r²SCAN shifted to the HSE06 gap with spin–orbit coupling gives Fr2CaI2Cl2 (I4/mmm) a refractive index at 589 nm (across c) of 1.78 and a refractive index at 589 nm (along c) of 1.82. r²SCAN+U shifted to the HSE06 gap gives AgCoPO4 (I-4) a refractive index at 589 nm (across c) of 1.72 and a refractive index at 589 nm (along c) of 1.71. r²SCAN shifted to the HSE06 gap predicts that Na2CuH3 (Cmce) has a refractive index at 589 nm (along a) of 2.12, a refractive index at 589 nm (along b) of 2.02 and a refractive index at 589 nm (along c) of 2.11. r²SCAN+U+rVV10 shifted to the HSE06 gap predicts that ZnMnIn2Br6 (P1) has a refractive index at 589 nm (at 57° from b) of 2.07, a refractive index at 589 nm (at 56° from a) of 2.08 and a refractive index at 589 nm (at 34° from a) of 2.10. r²SCAN shifted to the HSE06 gap predicts that TlAlGeO4 (P31c) has a refractive index at 589 nm (across c) of 1.84 and a refractive index at 589 nm (along c) of 1.82. r²SCAN shifted to the HSE06 gap predicts that Ac2Ta2O7Cl2 (C2/m) has a refractive index at 589 nm (at 3° from c) of 2.07, a refractive index at 589 nm (nearly perpendicular to the bc plane) of 2.08 and a refractive index at 589 nm (along b) of 2.11. r²SCAN shifted to the HSE06 gap gives Rb2Sr(TeO3)2 (R-3m) a refractive index at 589 nm (across c) of 1.86 and a refractive index at 589 nm (along c) of 1.70. r²SCAN shifted to the HSE06 gap predicts that Na4Ag2BiP (Amm2) has a refractive index at 589 nm (along a) of 3.26, a refractive index at 589 nm (along b) of 3.42 and a refractive index at 589 nm (along c) of 4.96. r²SCAN+rVV10 shifted to the HSE06 gap gives KYCl4 (P2/c) a refractive index at 589 nm (at 19° from c) of 1.67, a refractive index at 589 nm (along b) of 1.70 and a refractive index at 589 nm (at 28° from a) of 1.72. r²SCAN+rVV10 shifted to the HSE06 gap gives RbIBrF (R3m) a refractive index at 589 nm (across c) of 1.57 and a refractive index at 589 nm (along c) of 2.14. r²SCAN+U shifted to the HSE06 gap predicts that CsMgMoF6 (Imma) has a refractive index at 589 nm (along a) of 1.54, a refractive index at 589 nm (along b) of 1.53 and a refractive index at 589 nm (along c) of 1.53. r²SCAN shifted to the HSE06 gap gives NaPuMoO4(SO4) (I-4) a refractive index at 589 nm (across c) of 1.92 and a refractive index at 589 nm (along c) of 1.98.